* Cd₃ScLuLa (I4/mmm), lattice fixed to that of LaLuScAg₃: N12 DOS near EF (about ±0.4 eV) 0.957 states/eV per atom
* Au₂Nb₂TaHf₃ (I4mm): MS1 DOS near EF (about ±0.4 eV) 0.901 states/eV per atom, Ta₂NbAu–Hf₂NbAu mixing energy (P4/mmm endmembers as reference) -2.111 meV per atom
* Ge₅C (P6̄m2): LDA DOS near EF (about ±0.4 eV) 0.144 states/eV per atom
* AlGaTe2 (P4/mmm): MS2 DOS near EF (about ±0.4 eV) 0.346 states/eV per atom
* Pd₂V₃ (I4/mmm): WC DOS near EF (about ±0.4 eV) 0.908 states/eV per atom
* InTi₃C₂ MAX phase: PBEsol DOS near EF (about ±0.4 eV) 0.323 states/eV per atom
* TaV3S4Se4 (P3m1): rVV10 DOS near EF (about ±0.4 eV) 0.514 states/eV per atom, spin polarization near EF -21.88 %, polycrystalline shear modulus in the Voigt-Reuss-Hill approximation 22.72 GPa, Young's modulus (Voigt–Reuss–Hill average) 58.66 GPa, second-order elastic constant C11 147.5 GPa, second-order elastic constant C12 48.79 GPa
* CuAgP (F-43m): r2SCAN DOS near EF (about ±0.4 eV) 0.419 states/eV per atom, maximum zone-centre vibrational frequency of the computational cell 284.4 1/cm, Cu₂P–Ag₂P mixing energy (Fm3̄m endmembers as reference) 99.73 meV per atom
* RhCd2Zn3 (P4/mmm): r2SCAN DOS near EF (about ±0.4 eV) 0.310 states/eV per atom, maximum zone-centre vibrational frequency of the computational cell 216.9 1/cm
* Al₄Ir₆VTa (I4/mmm), under uniaxial strain of +1.2% in the [001] direction: vdW-DF-cx DOS near EF (about ±0.4 eV) 0.375 states/eV per atom
* Ni₃Zr (Fmmm): LDA DOS near EF (about ±0.4 eV) 0.898 states/eV per atom
* Ru5Si (P2/m): LDA DOS near EF (about ±0.4 eV) 1.048 states/eV per atom
* Ta8AlGaGe2 (P422), -1.2% biaxial strain in the (001) plane: HSE06 DOS near EF (about ±0.4 eV) 0.424 states/eV per atom, ΔE vs. the undeformed cell 6.685 meV per atom, ⟨σ∥⟩ (tension positive) -4.952 GPa
* CuSrH₄ (I4/mcm): HSE06 DOS near EF (about ±0.4 eV) 0.294 states/eV per atom
* Bi₂YLa (C2/m): r2SCAN DOS near EF (about ±0.4 eV) 0.123 states/eV per atom
* Sc6SnSiO2 (Fm-3m): PBEsol DOS near EF (about ±0.4 eV) 0.899 states/eV per atom, polycrystalline shear modulus in the Voigt-Reuss-Hill approximation 44.44 GPa, Young's modulus (Voigt–Reuss–Hill average) 118.1 GPa, maximum zone-centre vibrational frequency of the computational cell 495.0 1/cm, Sc₃SnO–Sc₃SiO mixing energy (Pm3̄m endmembers as reference) 11.21 meV per atom, νH 0.329
* PbSn₂Ir₃ (R32): PBEsol DOS near EF (about ±0.4 eV) 0.486 states/eV per atom, polycrystalline shear modulus in the Voigt-Reuss-Hill approximation 57.01 GPa, Young's modulus (Voigt–Reuss–Hill average) 153.2 GPa, maximum zone-centre vibrational frequency of the computational cell 194.6 1/cm, IrSn–IrPb mixing energy (P63/mmc endmembers as reference) 2.419 meV per atom, νH 0.343
* AuPd₄Fe (Pmmm): BLYP DOS near EF (about ±0.4 eV) 0.950 states/eV per atom, spin polarization near EF -29.15 %, maximum local spin moment 3.143 μB
* Al₂TiRu₃ (P3̄m1): AM05 DOS near EF (about ±0.4 eV) 0.639 states/eV per atom, RuAl–RuTi mixing energy (Pm3̄m endmembers as reference) -52.25 meV per atom
* NiCoTa (Imma): mBEEF DOS near EF (about ±0.4 eV) 1.019 states/eV per atom
* L12 Ni3Sn (Pm-3m): MS2 DOS near EF (about ±0.4 eV) 0.728 states/eV per atom
* Ga7P2N3Sb2 (R3m): LDA DOS near EF (about ±0.4 eV) 0.194 states/eV per atom
* Ge5S2Se6Te2 (P3m1): r2SCAN+rVV10 DOS near EF (about ±0.4 eV) 0.346 states/eV per atom
* IrAg₂Sc₃ (P3̄m1): WC DOS near EF (about ±0.4 eV) 0.720 states/eV per atom